Q: What does r2SCAN give for Y3Cu4Ga2 (#12)?
A: The Y 4d PDOS at EF (states/eV/Y atom) is 0.89, the Cu 3d PDOS at EF (states/eV/Cu atom) is 0.13, the Ga 4s PDOS at EF (states/eV/Ga atom) is 0.029 and the Ga 4p PDOS at EF (states/eV/Ga atom) is 0.87.

Task: estimate the r2SCAN result for ThCr2Si2-type TlCo2S2 (I4/mmm).
Answer: Tl 6s PDOS at EF (states/eV/Tl atom) 0.009, Tl 6p PDOS at EF (states/eV/Tl atom) 0.015, Co 3d PDOS at EF (states/eV/Co atom) 0.84 and S 3p PDOS at EF (states/eV/S atom) 0.084

Task: estimate the r2SCAN result for Sr2Au3Zn (#69).
Answer: Sr 4d PDOS at EF (states/eV/Sr atom) 0.59, Au 5d PDOS at EF (states/eV/Au atom) 0.052 and Zn 3d PDOS at EF (states/eV/Zn atom) 0.006

Q: What does r2SCAN give for ScAgAuGa (#216)?
A: The Sc 3d PDOS at EF (states/eV/Sc atom) is 0.71, the Ag 4d PDOS at EF (states/eV/Ag atom) is 0.054, the Au 5d PDOS at EF (states/eV/Au atom) is 0.078, the Ga 4s PDOS at EF (states/eV/Ga atom) is 0.029 and the Ga 4p PDOS at EF (states/eV/Ga atom) is 0.30.

Q: What does r²SCAN+rVV10 give for K4Ce3HfSe8 (#166)?
A: The Ce 5d PDOS at EF (states/eV/Ce atom) is 0.48, the Ce 4f PDOS at EF (states/eV/Ce atom) is 0.95, the Hf 5d PDOS at EF (states/eV/Hf atom) is 2.13 and the Se 4p PDOS at EF (states/eV/Se atom) is 0.052.

Q: What does r2SCAN give for Hf3Ti (#194)?
A: The Hf 5d PDOS at EF (states/eV/Hf atom) is 0.52 and the Ti 3d PDOS at EF (states/eV/Ti atom) is 0.94.

Task: estimate the r2SCAN result for Fe4Rh (#139).
Answer: Fe 3d PDOS at EF (states/eV/Fe atom) 0.36 and Rh 4d PDOS at EF (states/eV/Rh atom) 0.15

Q: What does r2SCAN give for Sc3In2Ga (#123)?
A: The Sc 3d PDOS at EF (states/eV/Sc atom) is 0.83, the In 5s PDOS at EF (states/eV/In atom) is 0.022, the In 5p PDOS at EF (states/eV/In atom) is 0.21, the Ga 4s PDOS at EF (states/eV/Ga atom) is 0.031 and the Ga 4p PDOS at EF (states/eV/Ga atom) is 0.19.

Q: What does r2SCAN give for ScCu6Au6 (Immm)?
A: The Sc 3d PDOS at EF (states/eV/Sc atom) is 0.82, the Cu 3d PDOS at EF (states/eV/Cu atom) is 0.12 and the Au 5d PDOS at EF (states/eV/Au atom) is 0.082.

Q: What does r2SCAN give for Ni6AgAl (#123)?
A: The Ni 3d PDOS at EF (states/eV/Ni atom) is 0.76, the Ag 4d PDOS at EF (states/eV/Ag atom) is 0.17 and the Al 3p PDOS at EF (states/eV/Al atom) is 0.16.

Q: What does r2SCAN give for PdGa2Al (#63)?
A: The Pd 4d PDOS at EF (states/eV/Pd atom) is 0.098, the Ga 4s PDOS at EF (states/eV/Ga atom) is 0.044, the Ga 4p PDOS at EF (states/eV/Ga atom) is 0.22 and the Al 3p PDOS at EF (states/eV/Al atom) is 0.15.

Q: What does r2SCAN give for LaNi4Sn (#65)?
A: The La 5d PDOS at EF (states/eV/La atom) is 0.63, the La 4f PDOS at EF (states/eV/La atom) is 0.064, the Ni 3d PDOS at EF (states/eV/Ni atom) is 0.77, the Sn 5s PDOS at EF (states/eV/Sn atom) is 0.098 and the Sn 5p PDOS at EF (states/eV/Sn atom) is 0.46.

Q: What does r2SCAN give for MgPd2Pt5 (#139)?
A: The Pd 4d PDOS at EF (states/eV/Pd atom) is 0.94 and the Pt 5d PDOS at EF (states/eV/Pt atom) is 0.86.

Task: estimate the r²SCAN+rVV10 result for CaY2Te3 (Immm).
Answer: Ca 3d PDOS at EF (states/eV/Ca atom) 0.26, Y 4d PDOS at EF (states/eV/Y atom) 0.96, Te 5s PDOS at EF (states/eV/Te atom) 0.005 and Te 5p PDOS at EF (states/eV/Te atom) 0.069

Task: estimate the r2SCAN result for Ti8AuSn2 (#12).
Answer: Ti 3d PDOS at EF (states/eV/Ti atom) 0.80, Au 5d PDOS at EF (states/eV/Au atom) 0.067, Sn 5s PDOS at EF (states/eV/Sn atom) 0.016 and Sn 5p PDOS at EF (states/eV/Sn atom) 0.11

Q: What does r2SCAN give for B33 TiNi?
A: The Ti 3d PDOS at EF (states/eV/Ti atom) is 0.44 and the Ni 3d PDOS at EF (states/eV/Ni atom) is 0.17.